{"formula": "HfSn₂S₆ (hafnium tin sulfide)", "sg": "P-31m, no. 162", "xc": "r2SCAN+rVV10", "electron effective mass [electron masses]": 0.50}
{"formula": "La4MgO6Te", "sg": "P4/mmm", "xc": "DFT-r2SCAN", "electron effective mass [electron masses]": 1.81}
{"formula": "RbNaPb2O3", "sg": "R32", "xc": "DFT-r2SCAN", "electron effective mass [electron masses]": 0.59}
{"formula": "ScRhTe (scandium rhodium telluride)", "sg": "F-43m, no. 216", "xc": "DFT-r2SCAN", "electron effective mass [electron masses]": 0.53}
{"formula": "Sr2CrSbO6", "sg": "C2/m", "xc": "r2SCAN+U", "electron effective mass [electron masses]": 0.73}
{"formula": "NiCr₂Se₂S₂", "sg": "C2/m, no. 12", "xc": "DFT-r2SCAN", "electron effective mass [electron masses]": 2.16}
{"formula": "Cd3In2Te6", "sg": "R3", "xc": "DFT-r2SCAN", "electron effective mass [electron masses]": 0.17}
{"formula": "In3AsSe3", "sg": "P3m1", "xc": "DFT-r2SCAN", "electron effective mass [electron masses]": 0.10}
{"formula": "GeBr₂", "sg": "Pbcn, no. 60", "xc": "DFT-r2SCAN", "electron effective mass [electron masses]": 0.41}
{"formula": "Po₂TeO₆", "sg": "P-3m1, no. 164", "xc": "DFT-r2SCAN", "electron effective mass [electron masses]": 0.33}
{"formula": "Ba₃In₂WO₉ (barium indium tungsten oxide)", "sg": "P-3m1, no. 164", "xc": "DFT-r2SCAN", "electron effective mass [electron masses]": 2.32}
{"formula": "Ca₂NI", "sg": "R-3m, no. 166", "xc": "r2SCAN+rVV10", "electron effective mass [electron masses]": 0.57}
{"formula": "Bi3O2S2Cl", "sg": "P4/nmm", "xc": "r2SCAN+rVV10", "electron effective mass [electron masses]": 0.25}
{"formula": "Ge₂PoO₆", "sg": "P-31m, no. 162", "xc": "DFT-r2SCAN", "electron effective mass [electron masses]": 0.86}
{"formula": "Sr₃GaN₃ (strontium gallium nitride)", "sg": "P6₃/m, no. 176", "xc": "DFT-r2SCAN", "electron effective mass [electron masses]": 0.24}
{"formula": "MgZrN₂ (magnesium zirconium nitride)", "sg": "I4₁/amd, no. 141", "xc": "DFT-r2SCAN", "electron effective mass [electron masses]": 0.29}
{"formula": "GaSbCl", "sg": "P-3m1, no. 164", "xc": "r2SCAN+rVV10", "electron effective mass [electron masses]": 0.14}
{"formula": "SnICl", "sg": "Pnma, no. 62", "xc": "DFT-r2SCAN", "electron effective mass [electron masses]": 0.51}
{"formula": "AsTeI", "sg": "Pc, no. 7", "xc": "r2SCAN+rVV10", "electron effective mass [electron masses]": 0.09}
{"formula": "NbS₂Cl₂", "sg": "Cm, no. 8", "xc": "r2SCAN+rVV10", "electron effective mass [electron masses]": 0.81}
{"formula": "Sr₂SiP₄", "sg": "I-42d, no. 122", "xc": "DFT-r2SCAN", "electron effective mass [electron masses]": 0.89}
{"formula": "NaAg₃O₂ (sodium silver oxide)", "sg": "Ibam, no. 72", "xc": "DFT-r2SCAN", "electron effective mass [electron masses]": 1.05}
{"formula": "Cs2TeSe4", "sg": "C2/m", "xc": "r2SCAN+rVV10", "electron effective mass [electron masses]": 0.55}
{"formula": "BaAu₂GeS₄", "sg": "I222, no. 23", "xc": "r2SCAN+rVV10", "electron effective mass [electron masses]": 0.33}